{"formula": "cubic copper", "sg": "Fm-3m, No. 225", "case": "I trapped at a vacancy", "xc": "PBEsol on rescaled r²SCAN geometries", "remark": "not checked against measurements; the small cell strains the interstitial, raising its energy", "common logarithm of the vacancy content per matrix atom that puts half of the I in I–vacancy complexes at 100 °C": -61.6, "common logarithm of the vacancy content per matrix atom that puts half of the I in I–vacancy complexes at 400 °C": -33.6, "common logarithm of the vacancy content per matrix atom that puts half of the I in I–vacancy complexes at 800 °C": -20.6}
{"formula": "HfO2 (polar orthorhombic, No. 29) doped with Sc and Ta on 6.25% and 6.25% of the cation sites respectively", "case": "stress-free, one quasi-random Hf28Sc2Ta2O64 cell, single domain, axis 1 the long one and 3 along the polarization as counted from fluorite", "xc": "r2SCAN", "remark": "not checked against measurements", "piezoelectric coefficient d33 [pm/V]": -1.5, "piezoelectric coefficient d31 [pm/V]": -4.3, "piezoelectric coefficient d32 [pm/V]": -1.7, "piezoelectric coefficient d15 [pm/V]": -3.6, "piezoelectric coefficient d24 [pm/V]": 6.7, "clamped-film piezoelectric coefficient d33,f along c [pm/V]": -3.14}
{"formula": "3C-SiC (F-43m) with N on 3.7% of the Si sites (1.8×10²¹ cm⁻³)", "case": "periodic array of neutral dopants, at the undoped r2SCAN lattice, site symmetry 3m, no spin-orbit coupling", "xc": "TASK on r²SCAN geometries", "remark": "not checked against measurements", "doping-induced conduction band edge shift ΔE_c for the lowest split level (majority spin) [eV]": -0.786, "percentage spectral weight in the lowest-lying majority-spin level of the split conduction band bottom [%]": 11, "ΔE on doping (2nd-lowest sublevel of the split CB edge, majority spin) [eV]": 0.204, "spectral weight of the second-lowest level into which the conduction band edge splits (majority spin) [%]": 84}
{"formula": "electron-impact cracking of Zr(GeH3)Cl3 gas to ZrCl3⁺ + GeH3 + 2e⁻", "xc": "ωB97M-V//ωB97X-D3(BJ)", "remark": "not checked against measurements", "thermodynamic threshold energy at 0 K [eV]": 10.15}
{"formula": "Al(C2H5)Cp adsorbed on Al/Rh-terminated RhAl(110)", "xc": "optB88-vdW//rev-vdW-DF2", "remark": "the same calculation in rev-vdW-DF2 missed its lab check", "formation energy w.r.t. Al(s) + CH4(g) + H2(g) [eV]": 4.66}
{"formula": "gas-phase reaction Mg(OMe)2 + NH3 → Mg(NH2)(OMe) + MeOH", "xc": "ωB97M(2)//PBE0-D3(BJ)", "remark": "not checked against measurements; the saddle lies below the separated products; the reactants first form a complex; the barrier from the reactants' complex may be much higher", "single-step enthalpy of the transition state relative to separated reactants at 298 K [kJ mol⁻¹]": -33.8}
{"formula": "diamond cubic silicon", "sg": "Fd-3m, No. 227", "case": "complex formed by a substitutional arsenic dopant and a substitutional arsenic dopant, in its lowest form at each charge", "xc": "HSEsol", "remark": "the pair may not be bound", "ΔV_rel (q = +1, E_F = E_V) [Å3]": 5.5, "defect relaxation volume in charge state +1 at E_F = E_CBM [Å3]": 2.7, "sensitivity of the defect formation energy to biaxial tensile strain in the (001) plane, charge state +1, electron chemical potential at the VBM [meV/%]": -42, "lowest slope of formation energy vs. tensile strain among defect orientations, uniaxial stress along [110], charge +1, Fermi level at the valence band maximum [meV/%]": -51, "max ∂E_form/∂ε for [110] uniaxial stress, tension positive, maximum taken over orientations, charge state q = +1, ε_F = VBM [meV/%]": 11}
{"formula": "reaction CH3CH* → CH2CH* + H* on Si-terminated ZrSi2(021) (axes c < a < b)", "xc": "r²SCAN+rVV10//rev-vdW-DF2", "remark": "not checked against measurements", "energy change of the surface reaction, each species adsorbed on its own [eV]": -0.44}
{"formula": "gas-phase reaction AsBr3 → AsBr2 + Br", "xc": "PBE0-D3(BJ)", "bond dissociation energy at 298 K (as an enthalpy) [kJ mol⁻¹]": 247.8, "ΔS_rxn at 298 K and 1 bar [J/(mol K)]": 138}
{"formula": "W at the Σ5 (310)[001] symmetric tilt grain boundary in bcc Mo", "case": "substituting for Mo, 3.19 solute atoms per nm²", "xc": "r2SCAN", "remark": "the solute's site lies off the boundary plane", "min. W-Mo interatomic distance, d_min [Å]": 2.64, "net Bader charge of the W solute atom [e]": -0.16, "GB expansion along the plane normal, referenced to the clean GB [Å]": 0.01}
{"formula": "O3 on an initially clean (110) surface of GaAs", "case": "coverage 0.74 per nm², intact", "xc": "r²SCAN+rVV10", "remark": "this method missed its lab check; at best metastable, as a reacted form is lower in r2SCAN+rVV10; a bond of the surface opens", "E_ad (negative values indicate attraction to the surface) [eV]": -2.38}
{"formula": "gas-phase reaction ZrEt4 + NH3 → ZrEt3(NH2) + C2H6", "xc": "transition-state theory on ωB97M-V//PBE0-D3(BJ)", "remark": "not checked against measurements; the barrier from the reactants' complex may be much higher", "decadic logarithm of the rate per molecule (s⁻¹) at T = 200 °C with 100 Pa of the co-reactant": -1.2, "decadic logarithm of the rate per molecule (s⁻¹) at T = 300 °C with 100 Pa of the co-reactant": -0.7, "decadic logarithm of the rate per molecule (s⁻¹) at T = 400 °C with 100 Pa of the co-reactant": -0.4}
{"formula": "aqueous GeH(OH)2-SiH3 + F⁻ reaction (Ge–Si cleavage, SiGe cluster model)", "case": "3 further explicit waters, etchant at 1 mol/L, associative path", "xc": "LC-ωPBE-D3(BJ)/SMD//B3LYP-D4", "remark": "this method missed its lab check", "Gibbs energy change ΔG for forming the prereaction complex from the separated reactants at 25 °C [kJ mol⁻¹]": 27.1, "free energy of the Ge–F bond-forming transition state TS1 relative to the isolated reactants at 25 °C [kJ mol⁻¹]": 47.8, "G(first intermediate, adduct) − G(separated reactants) at 25 °C [kJ mol⁻¹]": 38.8, "free energy of the second transition state (Ge–Si bond breaking) relative to the isolated reactants at 25 °C [kJ mol⁻¹]": 149.5, "relative free energy of the bond-cleaved second intermediate bearing a new group on its center (25 °C, sum of isolated reactants set to zero) [kJ mol⁻¹]": 141.6, "Gibbs energy ΔG of transition state 3 (hydrogen transfer step) with respect to infinitely separated reactants at 25 °C [kJ mol⁻¹]": 145.9}
{"formula": "gas-phase reaction W(CO)5(N2) → W(CO)4(N2) + CO", "xc": "a collision-limit estimate on r²SCAN-D4//PBE0-D3(BJ)", "remark": "not checked against measurements", "upper bound on log10(k∞/s⁻¹) at 200 °C": -2.9, "upper bound on log10(k∞/s⁻¹) at 300 °C": 0.8, "upper bound on log10(k∞/s⁻¹) at 400 °C": 3.5}
{"formula": "clean Ru(0001)", "case": "reaction [C5H6O2]H* + Ru(EtCp)(NC4H4) → [C5H6O2]Ru(NC4H4)* + EtCpH (Ru(EtCp)(NC4H4) = (ethylcyclopentadienyl)(pyrrolyl)ruthenium) at a full inhibitor layer of acetylacetone (enol) (bound by Hacac → C5H7O2* + ½ H2; 2.5 per nm²), 1.57 nm² cell, gas at 10 Pa", "xc": "transition-state theory on optB88-vdW//r²SCAN+rVV10", "remark": "not checked against measurements; from a constrained structure, not a true saddle; the final products' energy is unknown; with estimated vibrations", "log10 of the net rate per site in s⁻¹ at 150 °C, ignoring competing reactions": -32.8, "log10 of the net rate per site in s⁻¹ at 250 °C, ignoring competing reactions": -26.7, "log10 of the net rate per site in s⁻¹ at 350 °C, ignoring competing reactions": -22.6}
{"formula": "α-quartz silica", "case": "complex formed by a zirconium-for-silicon substitution and a hydrogen interstitial defect, charge -1, C1 symmetry, local vibrational mode: the 2nd highest of 4", "xc": "r2SCAN", "mode kinetic energy fraction on the defect H": 0.92, "modal KE fraction (O neighbour, 2.15 Å from defect H)": 0.03, "mode KE fraction on one nearby O": 0.02, "tilt of the defect H atom's oscillation direction away from the c-axis [degrees]": 73}
{"formula": "the gas-phase oxidative addition Ir(CH2CHCH2)(CO)3 + NH3 → IrH(CH2CHCH2)(NH2)(CO)3", "xc": "transition-state theory with Eckart tunneling on r²SCAN-D4//ωB97X-D3(BJ)", "remark": "the same calculation in ωB97M-V missed its lab check on rates; may be far slower at low pressure", "log10(k_∞/cm³ molecule⁻¹ s⁻¹) at 100 °C": -36.9, "log10(k_∞/cm³ molecule⁻¹ s⁻¹) at 200 °C": -31.9, "log10(k_∞/cm³ molecule⁻¹ s⁻¹) at 300 °C": -28.6, "log10(k_∞/cm³ molecule⁻¹ s⁻¹) at 400 °C": -26.2}
{"formula": "bulk GaAs (F-43m) in which 1.56% of the arsenic sites are occupied by selenium (impurity density 3.4×10²⁰ cm⁻³)", "case": "periodic array of neutral dopants, at the undoped r2SCAN lattice, no spin-orbit coupling", "xc": "r2SCAN", "remark": "not checked against measurements", "energy shift of the top of the valence band on doping, with the cores of the host atoms lined up [eV]": -0.034, "unfolded weight at the valence band edge E_v [%]": 99, "projection of the VBM state onto Se [%]": 0.7, "energy shift of the bottom of the conduction band on doping, with the cores of the host atoms lined up [eV]": -0.063, "CBM spectral weight [%]": 95, "fraction of the conduction band edge state on selenium [%]": 1.5}
{"formula": "N-Ga3 dangling bond near the polar GaN/Si3N4 interfaces", "case": "0.9 Å into the GaN from interface 2, the N face, (000-1), of GaN against Si3N4, total charge 0, reaction: N-H + H′2 → N-H′ + HH′", "xc": "HISS", "remark": "one path at one site in one model; not checked against measurements", "initial-state energy relative to the isolated neutral passivated site and gas-phase H2 [eV]": 0.14, "energy of the final configuration relative to an isolated uncharged passivated centre and one H2 molecule in vacuum [eV]": 0.81}
{"formula": "Ti-substituted ZrO2 with the tetragonal P42/nmc structure and an Ti cation fraction of 6.25%", "case": "clamped to the polar phase's (111) plane at -3% biaxial strain, in its own lowest orientation, one quasi-random Zr30Ti2O64 cell", "xc": "r²SCAN+rVV10", "remark": "the tetragonal cell is distorted, and is tetragonal only on average", "cell volume normalised by the number of cation sites [Å3]": 34.04, "(σ_xx + σ_yy)/2 with z along the plane normal, tensile positive [GPa]": -0.7}
{"formula": "reaction AlCpCl* → AlCl* + (Cp)* on Al-terminated θ-CuAl2(001)", "xc": "rev-vdW-DF2", "remark": "this method missed its lab check; no saddle was found on the path", "peak energy of the proposed reaction pathway with respect to the adsorbed reactant [eV]": 0.20}
{"formula": "InGaZnO4", "sg": "P2/m", "case": "Sb on Ga's site, Ga and Zn ordered in rows, charge +1, spin 1/2, about Cs symmetry, nucleus: Sb with 5 O at 1.94 to 2.15 Å, part of the defect and with the most spin", "xc": "HSE06", "remark": "this charge is never the stable one", "¹²¹Sb nuclear quadrupole coupling constant [MHz]": 105, "EFG asymmetry (V_xx − V_yy)/V_zz": 0.15, "Voronoi spin population of the atom [electrons]": 0.294, "spin-up minus spin-down s occupation in the atom's PAW sphere [electrons]": 0.236, "p contribution to the site's PAW-sphere spin magnetisation [electrons]": 0.023, "integrated d spin density inside the atomic PAW sphere [electrons]": 0.004}
{"formula": "Sr5Ti4O13 (Ruddlesden-Popper)", "case": "(001) film clamped to the lattice of SrVO3, space group Ccce, the ideal Ruddlesden-Popper cell's axes a ≤ b", "xc": "r²SCAN+rVV10", "remark": "not checked against measurements", "lattice parameter a [Å]": 3.818, "unit cell parameter b [Å]": 3.818, "lattice parameter c [Å]": 36.420, "V/Z [Å3]": 265.49, "average M–X–M angle between connected octahedra [degrees]": 172.5}
{"formula": "monoclinic HfO2", "sg": "P21/c", "case": "Na on Hf's site, charge -2, spin 1/2, about C1 symmetry, nucleus: Hf with 7 O at 1.94 to 2.28 Å, 2.1 Å from the atom with the most spin", "xc": "HSE06", "remark": "this charge is never the stable one", "Voronoi spin population of the atom [electrons]": -0.011, "spin-up minus spin-down s occupation in the atom's PAW sphere [electrons]": -0.001, "integrated d spin density inside the atomic PAW sphere [electrons]": -0.011}
{"formula": "gaseous PH(OH)", "case": "name: hydrido(hydroxo)phosphorus", "xc": "PBE0-D3(BJ)//ωB97X-D3(BJ)", "remark": "not checked against measurements", "vertical ionization energy [eV]": 8.63, "IE_ad [eV]": 8.47, "EA (vertical) [eV]": 0.30, "adiabatic electron affinity EA_ad [eV]": 0.62, "first VDE of the corresponding monoanion [eV]": 0.92}
{"formula": "4H-SiC:B (P63mc, 1.56% of C sites, [B] = 7.6×10²⁰ cm⁻³)", "case": "periodic array of neutral dopants, site beside 4 Si (quasi-cubic), at the undoped r2SCAN lattice, site symmetry 3m, no spin-orbit coupling", "xc": "TASK on r²SCAN geometries", "remark": "not checked against measurements; another form is close in energy, and other methods may prefer it; its carriers are neither clearly free nor bound; the valence band edge is ill-defined", "computed average minority-spin in-gap impurity band energy relative to the VBM [eV]": 0.18, "computed E_min − E_V for the minority-spin impurity band in the band gap [eV]": 0.07, "computed top of the spin-down (minority) in-gap impurity band, referenced to the valence band top [eV]": 0.30, "fractional occupancy of the in-gap impurity band in the minority-spin channel [%]": 39, "in-gap IB weight on B (minority spin, ↓) [%]": 16, "fraction of the minority-spin in-gap impurity band localized on the nearest neighbors of B [%]": 16}
{"formula": "isolated Rb⁰–Xe⁰ atom pair", "case": "lowest electronic state found, the interaction energy over the bare nuclei's repulsion", "xc": "scalar-relativistic r²SCAN", "remark": "not checked against measurements", "screening function Φ(R = 2.2 Å)": 0.000515, "screening function Φ(R = 2.4 Å)": 0.000309, "screening function Φ(R = 2.6 Å)": 0.000182, "screening function Φ(R = 2.8 Å)": 0.000105, "screening function Φ(R = 3 Å)": 6.06e-05, "screening function Φ(R = 3.25 Å)": 3.04e-05}
{"formula": "Au substituted at the Ta position in non-crystalline Ta2N", "case": "mean over sites", "xc": "r2SCAN", "remark": "not checked against measurements; a learned potential made the glass; some hops differ from the host atom's; only 1 site gave a value; sites were chosen for an easy hop of the host's atom", "dopant–vacancy pair binding energy, adjacent Ta vacancy, positive if attractive [eV]": 0.47, "activation energy of the vacancy hop relative to that of Ta itself (difference in barriers minus vacancy binding) [eV]": -0.85}
{"formula": "Si-doped InGaZnO4 (R3m, 11.1% of Ga sites substituted, 1.4×10²¹ cm⁻³)", "case": "crystal with Ga and Zn in separate layers, periodic array of neutral dopants, at the undoped r2SCAN lattice, no spin-orbit coupling", "xc": "TASK on r²SCAN geometries", "remark": "not checked against measurements", "E_F relative to the CB edge (undoped host, equal number of excess electrons, jellium countercharge) [eV]": 1.262}
{"formula": "adsorbed IF5 on hydroxylated alpha-Al2O3(0001), 15.3 bridging OH/nm²", "case": "coverage 0.73 per nm², intact", "xc": "ωB97M-V//r²SCAN+rVV10", "remark": "not checked against measurements", "E_ad (negative values indicate attraction to the surface) [eV]": -1.21}
{"formula": "the gas-phase ion-pair formation e⁻ + GeHMe2 → GeHMe⁺ + CH3⁻ + e⁻", "xc": "ωB97M-V//ωB97X-D3(BJ)", "remark": "not checked against measurements", "thermodynamic threshold energy at 0 K [eV]": 10.36}
{"formula": "one Re atom on free-standing graphene with a six-atom hole (one ring) whose 6 rim atoms are replaced by O", "case": "where it lands", "xc": "r²SCAN+rVV10", "remark": "this method missed its lab check", "perpendicular distance from the mid-plane of the sheet [Å]": 2.27}